DFT results

PBEsol gives a substitutional Ta impurity at the Nb site in Nb2Cu3Si (space group P63/mmc, no. 194) (1 of 12 replaced) an energy of substitution of 0.10 eV. PBEsol+DMFT gives SrCrMn2F8 (space group Cmmm) (remark: not the ground state) a largest paramagnetic-state d-shell local moment at long times of 4.926 Bohr magnetons and a largest instantaneous d-shell magnetic moment of 4.933 Bohr magnetons. r2SCAN gives a substitutional Cr impurity at the Sn site in a sheet of WSnS4 (1 of 6 replaced) an energy of substitution of -1.70 eV. N12-SX gives the (100) surface of K4AgCl5 (space group I4) (14.3 Å film) an EA of 1.62 eV. LDA (VWN) predicts that Sc2Ru3In (space group Cmmm, no. 65) has a density of states within about 0.2 eV of the Fermi energy of 0.968 states/eV per atom. PBEsol predicts that a substitutional Sc impurity at the Np site in NpSi2 (space group C2/c, no. 15) (1 of 8 replaced) has a density of states within about 0.4 eV of the Fermi energy of 1.644 states/eV per atom, a spin polarisation near the Fermi level of 8.92 %, a net magnetic moment of the simulation cell (spin only) of 3.762 Bohr magnetons and a largest local magnetic moment (spin contribution) of 3.310 Bohr magnetons. r2SCAN+rVV10 gives a (010)-oriented IrCo surface (space group Pnma, no. 62) (8.4 Å thick film) a density of states within about 0.2 eV of the Fermi energy of 1.188 states/eV per atom, a spin polarisation near the Fermi level of -8.28 % and a largest local magnetic moment (spin contribution) of 2.043 Bohr magnetons. HSE06 predicts that a neutral O vacancy (site 5 of 6) in Al4GeSiO10 (space group Amm2) (48-atom cell, from the pure elements) has a formation energy of 5.01 eV. PBEsol predicts that the (001) surface of MnNi2 (space group I41/amd) (5.4 Å film) has an E_surf of 2.49 J m-2. HSE12 predicts that a (001)-oriented MgGaAs surface (space group C2, no. 5) (15.0 Å thick film) has a density of states within about 0.2 eV of the Fermi energy of 0.035 states/eV per atom. PBEsol gives Hf substituting for Zr in Y3ZrO (space group R-3m) (1 in 7) an energy of substitution of 0.17 eV. rev-vdW-DF2 predicts that a substitutional Pb impurity at the Al site (site 4 of 4) in ScHf2Al9 (space group P4/mmm, no. 123) (1 of 36 replaced) has a density of states within about 0.4 eV of the Fermi energy of 0.383 states/eV per atom. PBEsol gives a substitutional W impurity at the Cu site in chalcopyrite CuAlTe2 (1 of 8 replaced) a net magnetic moment of the simulation cell (spin only) of 1.001 Bohr magnetons and a largest local magnetic moment (spin contribution) of 0.410 Bohr magnetons. HSE12s+SOC predicts that the (110) surface of WTiO4 (space group Pmc21) (7.2 Å film) has a computed direct gap Eg,dir of 1.099 eV. SG4 predicts that a (101)-oriented Y5CuGa4 surface (space group P4/mmm, no. 123) (13.7 Å thick film) has a density of states within about 0.2 eV of the Fermi energy of 0.719 states/eV per atom. MACE-MPA-0 (machine-learned potential) predicts that Hf2Fe2Ir4CoNi3Ga4 (space group Fmm2, no. 42) has a transverse acoustic velocity vT in polycrystalline form of 2.201 km/s and a θD from elastic constants of 305.1 K.